Calculated properties

GFN1-xTB (tight binding) gives In3P2As in Pmn2_1 a bulk modulus of 62 GPa.

PET-OMAD-S+D3(BJ) (machine-learned potential) gives ordered Cs0.5K0.5CaAs in P4mm a bulk modulus of 25 GPa.

GGA-PBEsol gives Pt2CoNi in C2/m a bulk modulus of 255 GPa.

HSE06 hybrid DFT gives Ta5Rh in P4/mmm a bulk modulus of 224 GPa.

SevenNet-l3i5+D3(BJ) (machine-learned potential) gives NaInSiO4 in I-4 a bulk modulus of 48 GPa.

SevenNet-l3i5+D3(BJ) (machine-learned potential) gives Ba2HgO2Br2 in C2/m a bulk modulus of 38 GPa.

PET-OMat-S (machine-learned potential) gives Ta4WV in P4/mmm a bulk modulus of 194 GPa.

PET-OMAD-S (machine-learned potential) gives ordered In1.5Ga1.5AsBi2 in Pmm2 a bulk modulus of 43 GPa.

GGA-PBEsol predicts that LiTaRuSi in F-43m has a bulk modulus of 202 GPa.

PET-MAD-S 1.6 (machine-learned potential) predicts that HgZn5S6 in C222 has a bulk modulus of 71 GPa.

HSE03 predicts that VAu4 in I4/mmm has a bulk modulus of 158 GPa.

GGA-PBEsol gives ordered Na0.5Li0.5SnF3 in R3 a bulk modulus of 18 GPa.

rVV10 gives SnBr2I2 in C2/c a bulk modulus of 11 GPa.

GGA-PBEsol predicts that Mg2TaIn in P4/mmm has a bulk modulus of 88 GPa.

GGA-PBEsol gives CsLi2Cl2I in P2_1/m a bulk modulus of 8 GPa.

GGA-PBEsol gives Ba2GaO3Cl in P4/nmm a bulk modulus of 70 GPa.

GGA-PBEsol predicts that AgIn3P2Te2 in P-4m2 has a bulk modulus of 54 GPa.

GGA-PBEsol predicts that Si5C3SnGe in Cm has a bulk modulus of 119 GPa.

GGA-PBEsol predicts that MgHgSi2P4 in I-4 has a bulk modulus of 81 GPa.

PET-OMat-S (machine-learned potential) predicts that GaIn4AsN4 in Cm has a bulk modulus of 101 GPa.

PET-OMAD-S (machine-learned potential) gives CsRbV2N4 in F-43m a bulk modulus of 111 GPa.

SevenNet-l3i5 (machine-learned potential) predicts that CsLiZnTe2 in P3m1 has a bulk modulus of 21 GPa.

GGA-PBEsol predicts that Sr9Te2Se in C2/m has a bulk modulus of 18 GPa.

GGA-PBEsol gives Li2PbS3 in Imm2 a bulk modulus of 32 GPa.

SevenNet-0 (machine-learned potential) predicts that HfTiN2O in I4mm has a bulk modulus of 136 GPa.

r2SCAN meta-GGA gives Zr3Sc3Ru2Rh4 in I4/mmm a bulk modulus of 167 GPa.

r2SCAN meta-GGA predicts that ErAl2 in P6/mmm has a bulk modulus of 76 GPa.

GGA-PBEsol predicts that K2TiNbO6 in Fm-3m has a bulk modulus of 172 GPa.

SevenNet-l3i5 (machine-learned potential) predicts that ordered Mo0.375W0.625 in C2 has a bulk modulus of 298 GPa.

PET-OMat-S (machine-learned potential) predicts that IrRuSi2 in Pmn2_1 has a bulk modulus of 221 GPa.

PET-OMAD-S+D3(BJ) (machine-learned potential) gives ordered CuIn0.5Al0.5Te2 in I-42m a bulk modulus of 58 GPa.

MACE-MPA-0 (machine-learned potential) gives Cd3SbClI2 in Pm a bulk modulus of 13 GPa.